(010)-oriented AlZn₅Y₆ surface (Cmmm), 22.5 Å slab by optPBE-vdW => N(E) within ~0.2 eV of EF 0.954 states/eV per atom
AuTaHf (P4/nmm) by optB86b-vdW => N(E) within ~0.2 eV of EF 0.811 states/eV per atom
(001)-oriented filled β-Mn-type Pd₂Mo₃N surface, 10.2 Å slab by HSE06 => N(E) within ~0.2 eV of EF 0.447 states/eV per atom
TaNi2S3 (P21/m), sheet, 2 layers by rev-vdW-DF2 => N(E) within ~0.2 eV of EF 0.711 states/eV per atom
(110)-oriented PdRuP surface (F4̄3m), 7.8 Å slab by optB88-vdW => N(E) within ~0.2 eV of EF 0.606 states/eV per atom
(110)-oriented Sn₂Pd₂La surface (C2/m), 13.0 Å slab by PBEsol => N(E) within ~0.2 eV of EF 0.513 states/eV per atom
(100)-oriented Al₄Si surface (I4/m), 12.5 Å slab by LDA => N(E) within ~0.2 eV of EF 0.397 states/eV per atom
Au₄PdCa₅ (P4/mmm) by LDA (remark: doubtful) => N(E) within ~0.2 eV of EF 0.602 states/eV per atom